- WTaSe2Te2 (space group P-6m2): r²SCAN+rVV10 electronic density of states near the Fermi level (within about 0.2 eV) 0.649 states/eV per atom
- TaNbW2 (space group Fm-3m): HSEsol electronic density of states near the Fermi level (within about 0.2 eV) 0.625 states/eV per atom, Fermi velocity averaged over the Fermi surface 7.897 10⁵ m/s
- Na3AsS4 (space group Pmn21): PBEsol+D3(BJ) E_f -0.79 eV per atom
- AlReNb6 (space group Pm-3): HSE06 calculated electronic band gap 0.00 eV